Calculated properties

Calculations on Ir3Pt5P3 in R3m with DFT-r2SCAN yield a rigidity modulus of 71 GPa and a Young's modulus (Y) of 194 GPa.
With r2SCAN+rVV10, we obtain for Cs2In2Sb2As in P21/c a rigidity modulus of 14 GPa and a Young's modulus (Y) of 34 GPa.
Calculations on Ni11V8O32 in P-1 with r2SCAN+U yield a rigidity modulus of 61 GPa and a Young's modulus (Y) of 157 GPa.
Calculations on CuMg(OH)3 in P212121 with r2SCAN+U+rVV10 yield a rigidity modulus of 22 GPa and a Young's modulus (Y) of 57 GPa.